Computed values

crystal, space group, method, result
Y4ZrN5, I4/m, r²SCAN, a-axis resistivity at room temperature 24 μΩ cm; ρc(300 K) 22 μΩ cm
ZrNbP, Pnma, r²SCAN, a-axis resistivity at room temperature 34 μΩ cm; 300 K resistivity in the b direction 43 μΩ cm; ρc(300 K) 33 μΩ cm
Li4RhH4, I4/m, r²SCAN, a-axis resistivity at room temperature 22 μΩ cm; ρc(300 K) 9.8 μΩ cm
TbMn6Ge6, P6/mmm, GGA-PBEsol, a-axis resistivity at room temperature 62 μΩ cm; ρc(300 K) 100 μΩ cm
Cu8Si, I4/mmm, r²SCAN, a-axis resistivity at room temperature 5.4 μΩ cm; ρc(300 K) 4.2 μΩ cm
Hf3C2N, P-3m1, PBEsol + SOC, a-axis resistivity at room temperature 8.8 μΩ cm; ρc(300 K) 14 μΩ cm
La2Pd2In, P4/mbm, r²SCAN, a-axis resistivity at room temperature 60 μΩ cm; ρc(300 K) 54 μΩ cm
Zr5Te4, I4/m, r²SCAN, a-axis resistivity at room temperature 81 μΩ cm; ρc(300 K) 86 μΩ cm
Cu3Ag, P4/mmm, r²SCAN, a-axis resistivity at room temperature 2.4 μΩ cm; ρc(300 K) 2.5 μΩ cm
CaAg2Ge2, I4/mmm, r²SCAN, a-axis resistivity at room temperature 14 μΩ cm; ρc(300 K) 8.5 μΩ cm
SrAu2Al5, Immm, r²SCAN, a-axis resistivity at room temperature 12 μΩ cm; 300 K resistivity in the b direction 20 μΩ cm; ρc(300 K) 19 μΩ cm
Ca4Cu3Zn, Pmm2, r²SCAN, a-axis resistivity at room temperature 19 μΩ cm; 300 K resistivity in the b direction 12 μΩ cm; ρc(300 K) 28 μΩ cm